{"compound": "amorphous InGaZnO_x (In/Ga/Zn molar ratio 2/1/3)", "system": "Zn atom (bonded to 4 O; 2.10 Å from the defect) at an O vacancy (charge +2; the missing O was bonded to 2 In and 1 Zn; nearest metals Zn at 2.1 Å, In at 2.4 Å, In at 2.8 Å, Zn at 3.1 Å and Zn at 3.1 Å)", "method": "LAK on r2SCAN geometries", "remark": "such values missed their lab check; a learned potential made the glass; includes a lasting rearrangement of the glass", "quadrupole coupling C_Q of ⁶⁷Zn [MHz]": -14.5}
{"compound": "reaction Pt(CH3)3(Cp)* → Pt(CH3)3* + (Cp)* on Si-terminated PtSi(011) (axes b < a < c) precovered with 15.8 Si per nm²", "system": "1.58 nm² cell", "method": "harmonic transition-state theory on rev-vdW-DF2", "remark": "this method missed its lab check on clean surfaces' barriers; the search may have missed a lower arrangement of the layer; DFT didn't follow the whole path; may be too fast, as any rise to the separated fragments isn't counted", "log10 of the forward rate constant in s⁻¹ (200 °C)": 7.8, "log10 of the forward rate constant in s⁻¹ (300 °C)": 8.5, "log10 of the forward rate constant in s⁻¹ (400 °C)": 9.0, "log10 of the reaction probability per collision from the gas (300 °C)": -4.3}
{"compound": "β-Ga2O3 (010) surface without adsorbates", "system": "surface Ga atom (bonded to 3 O, and to N of the adsorbate; level with the adsorbate-free surface's top heavy atom; one of 2 alike) beside the adsorbed product of the step Hf(NMe2)4 → Hf(NMe2)3* + NMe2*, coverage 0.73 per nm²", "method": "r2SCAN+rVV10", "remark": "the surface is metastable, as it has a lower form; the product may have lower forms", "shortest bond length Ga-O [Å]": 1.78, "longest bond length Ga-O [Å]": 1.89, "bond length Ga-N (to the adsorbate) [Å]": 2.02}
{"compound": "alpha-Al2O3", "space_group": "R-3c, #167", "system": "ruthenium-for-aluminum substitution (Ru_Al), charge +1, spin 1, about C1 symmetry, nucleus: Ru with 6 O at 1.93 to 1.99 Å, part of the defect and with the most spin", "method": "PBEsol on HSE06 geometries", "net spin on the atom (in its Voronoi cell) [electrons]": 1.408}